Computed values

crystal  functional  remark  298 K activation enthalpy for the singlet channel measured from the separated-reactant asymptote [kJ/mol]
silylation channel of the gas-phase CuI + Si2Cl6 reaction leading to Cu(SiCl3) + SiCl3I  PW6B95-D3(BJ)//ωB97X-D3(BJ)  not checked against measurements; the saddle lies below the separated products  5.7